Calculated properties

rev-vdW-DF2 predicts that CH3C(C)CHC(C)CH2 adsorbed on the Ru(0001) surface has a net Bader charge on the adsorbate of -1.09 e, a work function change on adsorption (one adsorbate per 1.02 nm²) of -0.85 eV and a highest harmonic wavenumber of the adsorbate of 3042 cm-1.
r2SCAN+rVV10 gives Sn(NMe2)4 adsorbed on bare Pt(111) (coverage 0.94 per nm², intact) (remark: partly dissociated, with a bond stretched by over 18%) a net Bader charge on the adsorbate of 0.38 e and a work function change on adsorption of -1.50 eV.
r2SCAN+rVV10 gives COS/Si(100)-(2×1)-H (one H bonded to each dimer atom) (coverage 0.85 per nm², intact) (remark: at best metastable, as a reacted form is lower in r2SCAN+rVV10) a net Bader charge on the adsorbate of -0.03 e and a vacuum level shift on adsorption of -0.20 eV.
r2SCAN+rVV10 predicts that SiH4 adsorbed on a freestanding MoS2 monolayer with one S vacancy per 16 top-layer S sites (coverage 0.72 per nm², intact) has a net Bader charge on the adsorbate of 0.00 e and a vacuum level shift on adsorption of 0.00 eV.
r2SCAN+rVV10 gives MoO2Cl2 adsorbed on bare Cu(111) (coverage 1.14 per nm², intact) (remark: partly dissociated, with a bond stretched by over 18%; at best metastable, as a reacted form is lower in r2SCAN+rVV10) a net Bader charge on the adsorbate of -0.84 e and a work function change on adsorption of 0.36 eV.
r2SCAN+rVV10 predicts that atomic Cl adsorbed on TiN(111), with a full layer of F in the places of the next N (coverage 1.08 per nm²) (remark: an idealized termination; a bond of the surface opens) has a net Bader charge on the adsorbate of -0.69 e, a work function change on adsorption of 0.46 eV and a magnitude of the adsorbate's Hirshfeld spin moment of 0.00 μB.
r2SCAN+rVV10 predicts that adsorbed HCl on amorphous HfO2 at an OH coverage of 6.7 groups per nm² (coverage 0.84 per nm², intact) (remark: one small patch, and a learned potential made the glass; at best metastable, as a reacted form is lower in r2SCAN+rVV10) has a net Bader charge on the adsorbate of -0.09 e and a vacuum level shift on adsorption of 0.68 eV.
r2SCAN+rVV10 predicts that BuPO3H2 adsorbed on α-cristobalite SiO2(101) with 2.4 OSiMe3 and 2.4 OH per nm² (coverage 0.61 per nm², intact) (remark: distant slab atoms move, so it may depend on the cell's size; one of several forms of this termination) has a net Bader charge on the adsorbate of -0.01 e and a vacuum level shift on adsorption of -0.15 eV.
r2SCAN+rVV10 predicts that thiophene adsorbed on β-Si3N4(0001) with 6.0 NH2 and 6.0 NH per nm² (coverage 0.67 per nm², intact) has a net Bader charge on the adsorbate of -0.01 e and a vacuum level shift on adsorption of 0.08 eV.
rev-vdW-DF2 predicts that C2H2 adsorbed on Rh(111) already carrying 15.9 Si adatoms per square nanometre (1.01 nm² cell) has a net Bader charge on the adsorbate of -1.64 e, a work function change on adsorption of -0.45 eV and a highest harmonic wavenumber of the adsorbate of 3079 cm-1.
r2SCAN+rVV10 predicts that iPrOH adsorbed on fluorinated rutile TiO2(110), with 5.2 terminal F and 5.2 bridging F per nm² (coverage 0.87 per nm², intact) (remark: the surface is metastable, as it has a lower form) has a net Bader charge on the adsorbate of 0.18 e and a vacuum level shift on adsorption of -1.07 eV.
r2SCAN+rVV10 predicts that ZnEt2 adsorbed on hydroxylated monoclinic ZrO2(-111), with 4.5 bridging OH per nm² (coverage 0.75 per nm², intact) (remark: a bond of the surface opens) has a net Bader charge on the adsorbate of 0.01 e and a vacuum level shift on adsorption of 0.11 eV.
r2SCAN+rVV10 gives N2O on the bare Cu2O(111) surface (coverage 0.81 per nm², intact) (remark: distant slab atoms move, so it may depend on the cell's size; the surface is metastable, as it has a lower form) a net Bader charge on the adsorbate of -0.07 e and a vacuum level shift on adsorption of -0.47 eV.
rev-vdW-DF2 predicts that SiC adsorbed on the Mo(321) surface has a net Bader charge on the adsorbate of -1.33 e, a work function change on adsorption (one adsorbate per 1.11 nm²) of 0.10 eV and a highest harmonic wavenumber of the adsorbate of 548 cm-1.
rev-vdW-DF2 predicts that atomic F adsorbed on Si-terminated tetragonal MoSi2(112) precovered with 7.3 Si per nm² (1.24 nm² cell) (remark: the surface itself rearranges; the layer rearranges into a lower form than its reference; the search may have missed a lower arrangement of the layer) has a net Bader charge on the adsorbate of -0.87 e, a work function change on adsorption of 0.11 eV and a highest harmonic wavenumber of the adsorbate of 602 cm-1.
r2SCAN+rVV10 predicts that AlCl3/α-Al2O3(0001) (clean surface) (coverage 0.73 per nm², intact) has a net Bader charge on the adsorbate of 0.03 e and a vacuum level shift on adsorption of 0.38 eV.